Computed values

- alpha-quartz silica (space group P3₂21), complex formed by a missing oxygen atom and substitutional phosphorus on the silicon site, ground-state configuration in each charge state: DD-r2SCAN (remark: not checked against measurements) acceptor level (−/0) above E_v 8.02 eV
- CuAu-I ordered InGaAs₂, complex formed by an interstitial hydrogen atom and a missing gallium atom, ordered alloy, lowest-energy configuration for each charge state: HSE06 (remark: not checked against measurements) double acceptor level (2−/−) above E_v 0.34 eV, dε(-1/-2)/dP, referenced to the VBM -17 meV/GPa, pressure dependence of the (-1/-2) level depth below E_C, d(E_C − E_T)/dP 121 meV/GPa
- baddeleyite-type hafnium oxide, interstitial aluminum atom: G₀W₀@r2SCAN + r2SCAN relaxation energies (remark: a lower state may be missing; an unsure finite-size correction; the host's gap may be too narrow; the carriers probably lie mostly on the host's atoms; not converged with the cell's size; not checked against measurements) transition level (+/3+) above E_v 4.65 eV
- B-tantalum pentoxide, substitutional zinc on the tantalum site: DD-RSH-CAM double donor level (+/2+) above E_v 2.27 eV, double donor level (+/2+) below E_c 3.38 eV, transition level (2−/+) above E_v 2.32 eV, transition level (2−/+) below E_c 3.34 eV, triple acceptor level (3−/2−) above E_v 2.33 eV, triple acceptor level (3−/2−) below E_c 3.32 eV
- hexagonal molybdenum ditelluride, substitutional yttrium on the molybdenum site: G₀W₀@r2SCAN + r2SCAN+rVV10 relaxation energies (remark: a charge may not be stable; less sure for a partly filled d or f shell; not converged with the cell's size; not checked against measurements) triple acceptor level (3−/2−) above E_v 0.99 eV
- 4H-silicon carbide, complex formed by an interstitial hydrogen atom and a carbon-on-silicon antisite defect, at the h site of Si, total magnetic moment 0 μ_B for q = +1 and 1 μ_B for q = 0, metastable configuration for q = +1: r2SCAN (remark: this method missed its lab check) donor level (0/+) above E_v 1.06 eV, donor level (0/+) below E_c 1.55 eV
- Al7 Ga1 N8 (space group Cm), interstitial ruthenium atom, atomically ordered alloy: r2SCAN with HSE06 band edges (remark: a lower state may be missing; less sure for a partly filled d or f shell; an unsure finite-size correction; the host's gap may be too narrow) triple donor level (2+/3+) above E_v 0.81 eV, triple donor level (2+/3+) below E_c 4.42 eV
- α-germanium, germanium vacancy, ground-state configuration in each charge state: r2SCAN (remark: the spin is unsure) acceptor level (−/0) above E_v 0.06 eV, dε(0/-1)/dP, referenced to the VBM 20 meV/GPa, pressure dependence of the (0/-1) level depth below E_C, d(E_C − E_T)/dP 26 meV/GPa
- Si_W in free-standing monolayer 2H-WSe₂: r2SCAN+rVV10 (remark: such values missed their lab check) donor level (0/+) above E_v -0.05 eV, donor level (0/+) below E_c 1.75 eV, (+1/0) charge transition level relative to the vacuum level -5.39 eV, acceptor level (−/0) above E_v 0.97 eV, acceptor level (−/0) below E_c 0.73 eV, (0/-1) charge transition level relative to the vacuum level -4.37 eV
- Al7 N8 Sc1 (space group Cm), interstitial ruthenium atom, atomically ordered alloy: HSE06 (remark: a lower state may be missing; less sure for a partly filled d or f shell; the host's gap may be too narrow; this method missed its lab check) triple donor level (2+/3+) above E_v 0.98 eV, triple donor level (2+/3+) below E_c 4.40 eV, double donor level (+/2+) above E_v 3.27 eV, double donor level (+/2+) below E_c 2.11 eV
- N dopant at the O site of amorphous In-Ga-O with cation ratio In:Ga = 1:1, at an O site with original bond lengths of 1.88 and 1.93 Å (Ga–O) and 2.17 Å (In–O): r2SCAN (remark: a learned potential made the glass; not checked against measurements, and a related check on crystals missed; one site in one model) transition level (−/+) above E_v 1.29 eV
- Ge1 Si3 (space group P4̄m2), substitutional strontium on the silicon site, ordered alloy, Wyckoff 2g, site coordination 2 Si + 2 Ge, d_avg = 2.38 Å: DD-RSH-CAM (remark: may be too deep; a charge may not be stable; this method missed its lab check) acceptor level (−/0) above E_v 0.63 eV, acceptor level (−/0) below E_c 0.26 eV